Simulation summary

Crystal & Case & Theory & R(H-H) in the transition-state geometry, new bond [Å] & TS bond length of the N–H bond that is cleaved [Å] & Lower bound on the magnitude of the imaginary frequency at the transition state [cm-1] \\
\hline
otherwise H-covered diamond(110) & reaction H(g) + NH2* → NH* + H2(g) (abstraction by a radical) at a surface C atom, a neighbouring C bears H, 1.07 nm² cell & r2SCAN+rVV10 & 0.99 & 1.23 & 1236 \\